| Crystal | Space group | Theory | Result |
|---|---|---|---|
| Ag | Im-3m | LDA | density of states within about 0.2 eV of the Fermi level 0.279 states/eV per atom; mean Fermi velocity 13.78 10⁵ m/s |
| PbCdS2 | R3m | HSE06@PBE | computed smallest direct gap 2.523 eV |